Calculated properties

Ca2Sb (100) surface [#139], 4.7 Å thick film by DFT (PBE) (remark: doubtful: it includes the strain energy of another functional's geometry) → surface energy 0.64 J/m²
β-Sn (110) surface [#141], 8.4 Å thick film by PET-MAD-S 1.6 (machine-learned potential) → surface energy 0.55 J/m² [observed: Sn (I41/amd): mean surface energy = 0.68 J/m² (solid at melting point)]